Simulation summary

According to r2SCAN+rVV10, the band of the twist of CH2 bonded to C and N (4 modes per cell) at the reacting site after the step Hf(NEtMe)4 → Hf(NEtMe)3* + NEtMe* on bare α-quartz SiO2(0001), closed by siloxane bridges (1.4 nm² surface cell) (remark: not checked against measurements; the product may have lower forms) has an absolute IR intensity A per cell (E-field perpendicular to the surface) of 1.8 km/mol. At the DFT-PBEsol level, the band of the C-H stretch of CH2 bonded to C and N (the higher in wavenumber of 2 such; 2 modes per cell) at the reacting site after the step Hf(NEtMe)4 → Hf(NEtMe)3* + NEtMe* on bare Si(100), with buckled dimers (p(2×2)) (1.2 nm² cell) (remark: not checked against measurements; the product may have lower forms) shows an absolute IR intensity A per cell (E-field perpendicular to the surface) of 1.7 km/mol.